rock-salt BaO (Fm-3m): calculated and measured properties

### Lattice constant a
| source | value | notes |
|---|---|---|
| r²SCAN+rVV10 | 5.518 Å | calculated |
| hybrid DFT (HSE06) | 5.531 Å | calculated |
| revPBE+D3 | 5.541 Å | calculated |
| DFT-PBEsol | 5.489 Å | calculated |
| optB86b-vdW | 5.521 Å | calculated |
| DFT (r2SCAN) | 5.544 Å | calculated |
| vdW-DF2 | 5.668 Å | calculated |
| BLYP | 5.65 Å | calculated |
| PBE+D3 | 5.529 Å | calculated |
| optB88-vdW | 5.541 Å | calculated |
| PBE0 | 5.531 Å | calculated |
| LAK | 5.604 Å | calculated |
| DFT (LDA) | 5.434 Å | calculated |
| DFT-PBE | 5.572 Å | calculated |
| experiment | 5.52 Å | - |
| experiment | 5.524 Å | - |

### Longitudinal speed of sound
| source | value | notes |
|---|---|---|
| WC | 4.659 km/s | calculated |
| PET-OMat-S+D3(BJ) (machine-learned potential) | 4.713 km/s | calculated |
| DFT-PBE | 4.453 km/s | calculated |
| AM05 | 4.635 km/s | calculated |
| DFT-PBEsol | 4.571 km/s | calculated |
| DFT (LDA) | 4.736 km/s | calculated |
| optPBE-vdW | 4.521 km/s | calculated |
| hybrid DFT (HSE06) | 4.568 km/s | calculated |
| PBE+SOC | 4.601 km/s | calculated |
| rigid-ion Morse (force field) | 3.969 km/s | calculated |
| DFT (r2SCAN) | 4.585 km/s | calculated |
| PET-MAD-S 1.6 (machine-learned potential) | 4.629 km/s | calculated |
| SevenNet-0 (machine-learned potential) | 4.378 km/s | calculated |
| MACE-MPA-0+D3(BJ) (machine-learned potential) | 4.42 km/s | calculated |
| experiment | 4.489 km/s | rock salt, 280 K, adiabatic, Hill average of single-crystal constants, ultrasonic pulse |

### C11
| source | value | notes |
|---|---|---|
| rVV10 | 132 GPa | calculated |
| DFT-PBEsol | 136.6 GPa | calculated |
| PBE0 | 127 GPa | calculated |
| revPBE | 102 GPa | calculated |
| rev-vdW-DF2 | 133 GPa | calculated |
| PBE+SOC | 125.9 GPa | calculated |
| r²SCAN+D4 | 135 GPa | calculated |
| DFT (r2SCAN) | 132 GPa | calculated |
| MACE-MPA-0 (machine-learned potential) | 113.8 GPa | calculated |
| PET-OMat-S+D3(BJ) (machine-learned potential) | 140.3 GPa | calculated |
| DFT (LDA) | 156 GPa | calculated |
| hybrid DFT (HSE06) | 126 GPa | calculated |
| optB86b-vdW | 136 GPa | calculated |
| DFT-PBE | 116.4 GPa | calculated |
| experiment | 121 GPa | rocksalt |
| experiment | 122 GPa | cubic, single crystal, 298 K |
| experiment | 126.14 GPa | rock salt, 298 K |